crystal & symmetry & functional & result \\
\hline
quadruple perovskite TmCu3Mn4O12 & - & r²SCAN+U & unscreened plasma frequency 2.04 eV; Fermi-surface rms average of vF 3.33 ×10⁵ m/s; resistivity–mean free path product (ρλ) 41.7 ×10⁻¹⁶ Ω m²; current spin polarization 100 % \\
Fe4Pt5Cu & P4/mmm, No. 123 & DFT (r2SCAN) & unscreened plasma frequency 6.53 eV; Fermi-surface rms average of vF 6.16 ×10⁵ m/s; resistivity–mean free path product (ρλ) 8.46 ×10⁻¹⁶ Ω m²; smallest intraband plasma frequency 5.58 eV; largest intraband plasma frequency 6.96 eV; best-axis ρλ 6.85 ×10⁻¹⁶ Ω m² \\
HfMnAu4 & C2/m, No. 12 & DFT (r2SCAN) & unscreened plasma frequency 4.46 eV; Fermi-surface rms average of vF 6.56 ×10⁵ m/s; resistivity–mean free path product (ρλ) 17.3 ×10⁻¹⁶ Ω m²; smallest intraband plasma frequency 3.38 eV; largest intraband plasma frequency 4.98 eV; best-axis ρλ 14.2 ×10⁻¹⁶ Ω m² \\
Sc2Pd3Si4 & Cmce, No. 64 & DFT (r2SCAN) & unscreened plasma frequency 2.83 eV; Fermi-surface rms average of vF 3.33 ×10⁵ m/s; resistivity–mean free path product (ρλ) 22.4 ×10⁻¹⁶ Ω m²; smallest intraband plasma frequency 2.73 eV; largest intraband plasma frequency 2.88 eV; best-axis ρλ 21.8 ×10⁻¹⁶ Ω m² \\
Mo2RuB2 & Pnnm, No. 58 & DFT (r2SCAN) & unscreened plasma frequency 3.55 eV; Fermi-surface rms average of vF 2.83 ×10⁵ m/s; resistivity–mean free path product (ρλ) 12.4 ×10⁻¹⁶ Ω m²; smallest intraband plasma frequency 2.86 eV; largest intraband plasma frequency 4.08 eV; best-axis ρλ 8.92 ×10⁻¹⁶ Ω m² \\
Mg2ZnGa5 & Pbam, No. 55 & DFT (r2SCAN) & unscreened plasma frequency 8.63 eV; Fermi-surface rms average of vF 12.4 ×10⁵ m/s; resistivity–mean free path product (ρλ) 8.60 ×10⁻¹⁶ Ω m²; smallest intraband plasma frequency 8.18 eV; largest intraband plasma frequency 9.00 eV; best-axis ρλ 7.89 ×10⁻¹⁶ Ω m² \\
SrCu3Ge & P4/nmm, No. 129 & DFT (r2SCAN) & unscreened plasma frequency 4.88 eV; Fermi-surface rms average of vF 5.74 ×10⁵ m/s; resistivity–mean free path product (ρλ) 13.2 ×10⁻¹⁶ Ω m²; smallest intraband plasma frequency 4.15 eV; largest intraband plasma frequency 6.08 eV; best-axis ρλ 9.87 ×10⁻¹⁶ Ω m² \\
Pd5TlP & P4/mmm, No. 123 & DFT (r2SCAN) & unscreened plasma frequency 3.26 eV; Fermi-surface rms average of vF 6.75 ×10⁵ m/s; resistivity–mean free path product (ρλ) 32.7 ×10⁻¹⁶ Ω m²; smallest intraband plasma frequency 3.01 eV; largest intraband plasma frequency 3.70 eV; best-axis ρλ 23.8 ×10⁻¹⁶ Ω m² \\
BaMg6Zn6 & Immm, No. 71 & DFT (r2SCAN) & unscreened plasma frequency 4.52 eV; Fermi-surface rms average of vF 6.86 ×10⁵ m/s; resistivity–mean free path product (ρλ) 18.0 ×10⁻¹⁶ Ω m²; smallest intraband plasma frequency 3.73 eV; largest intraband plasma frequency 5.55 eV; best-axis ρλ 12.9 ×10⁻¹⁶ Ω m² \\
SrLa2Pt2 & P4/mbm, No. 127 & DFT (r2SCAN) & unscreened plasma frequency 2.79 eV; Fermi-surface rms average of vF 3.16 ×10⁵ m/s; resistivity–mean free path product (ρλ) 22.0 ×10⁻¹⁶ Ω m²; smallest intraband plasma frequency 2.73 eV; largest intraband plasma frequency 2.82 eV; best-axis ρλ 21.8 ×10⁻¹⁶ Ω m² \\
Ti3Ni2Pd2As4 & Pm, No. 6 & DFT (r2SCAN) & unscreened plasma frequency 1.11 eV; Fermi-surface rms average of vF 2.00 ×10⁵ m/s; resistivity–mean free path product (ρλ) 85.7 ×10⁻¹⁶ Ω m²; smallest intraband plasma frequency 0.99 eV; largest intraband plasma frequency 1.26 eV; best-axis ρλ 69.0 ×10⁻¹⁶ Ω m² \\
Sr2TiPt4Sn3 & P-4m2 & DFT (r2SCAN) & unscreened plasma frequency 2.80 eV; Fermi-surface rms average of vF 3.85 ×10⁵ m/s; resistivity–mean free path product (ρλ) 27.7 ×10⁻¹⁶ Ω m²; smallest intraband plasma frequency 1.01 eV; largest intraband plasma frequency 3.35 eV; best-axis ρλ 19.7 ×10⁻¹⁶ Ω m² \\